First-principles data

compound & space group & system & method & remark & result \\
\hline
elementary step CHC* → C2* + H* over the silicon-terminated (021) facet of C49-phase TiSi$_{2}$ (axis convention a < c < b) & - & - & RPBE//rev-vdW-DF2 & - & forward activation barrier from the adsorbed reactant 1.34 eV \\
Rh(acac)(CO) adsorbed on Rh(211) & - & acac: acetylacetonate & RPBE//rev-vdW-DF2 & the same calculation in rev-vdW-DF2 missed its lab check & formation energy relative to Rh(s), CH$_{4}$(g), H$_{2}$O(g) and H$_{2}$(g) 7.38 eV \\
Si(100)-(2×1), with one F on each dimer atom & - & Si atom (bonded to 3 C and N) of intact adsorbed SiMe3(NMe2), coverage 0.85 per nm² & r2SCAN ΔSCF on r2SCAN+rVV10 geometries & its lab check passed, but had no case like this & Si 2p3/2 XPS binding energy referred to the vacuum level of the surface before adsorption and calibrated to a single measured peak 107.26 eV; Si 2p3/2 chemical shift referenced to the substrate's own Si 2p3/2 line 1.72 eV; Si 2p3/2 initial-state shift vs. the substrate line 0.02 eV; Si 2p3/2 final-state shift vs. the substrate line 1.70 eV \\
a free-standing (110) film of 8 cation layers cut from tetragonal (P42/nmc) HfO2 & - & indexed on a 3.6 × 3.6 × 5.2 Å cell, with 2 H2O taken up on each face per 26 Å² cell & r2SCAN+rVV10 & not checked against measurements; it may have no barrier to the lower form; only metastable & surface excess stress parallel to the cell edge of length 5.04 Å (positive values indicate tension) -0.96 N/m; transverse surface stress (90° to the 5.04 Å cell axis, tensile > 0) 0.28 N/m; surface shear stress magnitude along the 5.04 Å cell vector 0.01 N/m \\
ordered In$_{0.125}$Al$_{0.875}$N & Cm & Ti replacing In ($\mathrm{Ti_{In}}$), ordered compound, μ$_{i}$ set to the pure elements & r2SCAN with HSE06 band edges & not checked against measurements & defect formation energy at mid-gap -3.82 eV; favored charge state for the Fermi level at the gap center 1 e \\
wurtzite GaN & P63mc & B on Ga's site next to a vacancy of N, charge +3, atom: Ga with 3 N at 1.86 to 1.87 Å, 2.3 Å from the defect & r2SCAN ΔSCF & such values missed their lab check, which had only other elements & Ga 2p core-level shift relative to the perfect crystal 1.91 eV; initial-state contribution to the Ga 2p core-level shift relative to the perfect crystal 2.02 eV; final-state relaxation contribution to the Ga 2p BE shift from the perfect-lattice value -0.11 eV \\
AlN(10-10), with one NH2 on each top Al and one H on each top N & - & band of the rock of CH2 bonded to C and N (mixed with the rock of CH3 bonded to C; the lower in wavenumber of 2 such; one mode per cell) at the reacting site after the step N-H* + Hf(NEtMe)4 → N-Hf(NEtMe)3* + HNEtMe, 0.9 nm² cell & PBEsol & the product may have lower forms & harmonic normal-mode frequency 779 1/cm \\
gaseous Al(dmae)⁺ & - & doublet, cation of: (2-dimethylaminoethoxo)aluminium & ωB97X-D3(BJ) & - & zero point energy (ZPE) 4.016 eV \\
the reaction CH3OH* → CH3* + OH* on Si-terminated TaSi2(10-12) & - & - & r2SCAN+rVV10//rev-vdW-DF2 & not checked against measurements & Δ$_{r}$E for separately adsorbed species -1.95 eV \\
Mo(110)-(2×1)-O (θ = 1/2, 3-fold hollow sites) & - & O atom (bonded to C, and to 2 Mo of the surface) of intact adsorbed tricarbonyl(1,3-cyclohexadiene)ruthenium, coverage 0.89 × 10¹⁴ cm⁻² & PBEsol ΔSCF on r2SCAN+rVV10 geometries & its lab check passed, but had no case like this; at best metastable, as a reacted form is lower & O 1s core-level binding energy relative to E$_{F}$ (calibrated against one experimental peak) 531.62 eV \\
rearranged form of amorphous SiO2 with F & - & one impact of a neutral 25 eV Ar atom, incident along the normal, aimed at a point 0.1 Å from the middle of the widest gap between the top atoms, on a line that passes 1.84 Å from F 0.5 Å below the top and 1.56 Å from O 1.2 Å below the top, slab at 0 K, at the moment of the greatest force on the projectile & r2SCAN molecular dynamics & the total energy wasn't well conserved; one trajectory, not a mean; a learned potential made the glass & projectile kinetic energy 6.56 eV \\
the reaction SiH3OC(CH3)(CHC(CH3)(O))* → SiH2OC(CH3)(CHC(CH3)(O))* + H* on Ir(211) & - & - & rev-vdW-DF2 & this method missed its lab check; it probably has a faster way to split; the saddle is mainly another motion than the bond's breaking & energy of the activated complex relative to the reactant in the gas phase -2.61 eV \\
amorphous Ga2O3 & - & Ga atom (bonded to 4 O; 3.28 Å from the defect) at an O vacancy holding one H (charge +1; as H on metal; the missing O was bonded to 3 Ga; nearest metals Ga at 1.8 Å, Ga at 1.8 Å, Ga at 2.6 Å, Ga at 3.1 Å and Ga at 3.4 Å) & r2SCAN & not checked against measurements; a learned potential made the glass; without the cell's charged background, about 0.2 eV higher per unit of positive charge; with the core hole its sign may differ & initial-state Ga 1s core-level shift (CLS) from the mean Ga binding energy in the defect-free film 0.03 eV; Ga 1s BE shift (initial state only, same atom, defective minus pristine) 0.13 eV \\
amorphous oxide with a metal composition of In:Ga:Zn = 2:1:1 & - & O atom (bonded to 1 In, 1 Ga and 1 Zn; 3.12 Å from the defect) at an O vacancy (charge +2; the missing O was bonded to 1 In and 2 Ga; nearest metals In at 2.1 Å, Ga at 2.6 Å, Ga at 2.7 Å, Zn at 3.2 Å and In at 3.3 Å) & LAK on r2SCAN geometries & such values missed their lab check; a learned potential made the glass & ¹⁷O quadrupolar coupling constant C_Q 5.48 MHz \\
β-Si$_{3}$N$_{4}$ & - & P interstitial defect ($\mathrm{P_{i}}$) & HSE06 & a lower state may be missing; this method missed its lab check on levels & ZPL (h⁺ capture at q = -1) 3.06 eV; lattice relaxation energy for hole capture by the -1 charge state 0.80 eV; mean phonon energy of the q → q + 1 hole-capture transition with q = -1 78 meV; S (Huang–Rhys, lower bound) for h⁺ capture at q = -1 10.2; crossing-point barrier for nonradiative multiphonon hole capture by the center in charge state -1 1.61 eV; emission peak energy for radiative hole capture in charge state -1 2.26 eV \\
polar orthorhombic (Pca21) ZrO2 with Sc on 6.25% of the cation sites and V on 6.25% of the cation sites & - & stress-free, one quasi-random Zr28Sc2V2O64 cell & LDA & - & one third of the trace of the static dielectric tensor at fixed strain 34.7; static relative permittivity ε$_{r}$ along the long axis a at constant strain 35.5; static dielectric constant along b at fixed strain 31.3; ε$_{cc}$(0) at fixed strain, c being the polar axis 37.5 \\